DFT results

## wurtzite AlN (P63mc), vanadium (V, which isn't a vacancy) on Al's site, charge 0, spin 1, about C3v symmetry, nucleus: Al with 4 N at 1.88 to 1.90 Å, 3.05 Å from the atom with the most spin, mean of 3 alike
r2SCAN on HSE06 geometries results
²⁷Al quadrupolar coupling constant: 1.72 MHz
Voronoi spin population of the atom: 0.005 electrons

## α-Al2O3 (R-3c), interstitial Ni, charge +1, spin 1/2, about Ci symmetry, nucleus: Al with 6 O at 1.84 to 1.99 Å, 3.68 Å from the atom with the most spin, mean of 2 alike
PBEsol on HSE06 geometries results
remark: the sign means little, as η is near 1
²⁷Al quadrupolar coupling constant: 2.08 MHz

## α-quartz SiO2 (P3_221), aluminum dopant on a silicon site next to a hafnium dopant on a silicon site, charge 0, spin 1/2, about C1 symmetry, nucleus: Al with 4 O at 1.68 to 1.79 Å, part of the defect, 1.79 Å from the atom with the most spin
PBEsol on HSE06 geometries results
remark: HSE06, which gave the structure, may spread the hole too far
²⁷Al quadrupolar coupling constant: 13.4 MHz
Voronoi spin population of the atom: -0.009 electrons

## hexagonal La2O3 (P-3m1), Al on La's site next to N on O's site, charge +2, spin 1/2, on the O site with 4 La at a mean 2.39 Å, about C1 symmetry, nucleus: Al with 3 O at 1.78 Å and 1 N at 1.94 Å, part of the defect, 1.94 Å from the atom with the most spin
DD-PBE0 on HSE06 geometries results
²⁷Al quadrupolar coupling constant: -9.24 MHz
Voronoi spin population of the atom: 0.005 electrons

## hafnium zirconium oxide (HfZrO4) (Pc), aluminum dopant on a zirconium site next to a titanium dopant on a hafnium site, polar orthorhombic phase, Hf and Zr in alternate (001) planes, charge -2, spin 1/2, about C1 symmetry, nucleus: Al with 6 O at 1.91 to 2.12 Å, part of the defect, 4.11 Å from the atom with the most spin
r2SCAN on HSE06 geometries results
²⁷Al quadrupolar coupling constant: -4.08 MHz
Voronoi spin population of the atom: 0.000 electrons

## alpha-quartz GeO2, aluminum dopant on a germanium site next to a nitrogen dopant on an oxygen site, charge 0, spin 1, about C1 symmetry, nucleus: Al with 3 O at 1.70 to 1.71 Å and 1 N at 1.97 Å, part of the defect, 1.97 Å from the atom with the most spin
PBEsol on HSE06 geometries results
²⁷Al quadrupolar coupling constant: 16.3 MHz
Voronoi spin population of the atom: -0.002 electrons

## HfO2 (Pca21), Al on Hf's site next to a vacancy of O, charge 0, spin 1/2, on the O site with 4 Hf at a mean 2.18 Å, about C1 symmetry, nucleus: Al with 6 O at 1.91 to 2.12 Å, part of the defect, 3.77 Å from the atom with the most spin
r2SCAN on HSE06 geometries results
remark: the electron may be partly the host's own
²⁷Al quadrupolar coupling constant: -3.38 MHz
Voronoi spin population of the atom: 0.002 electrons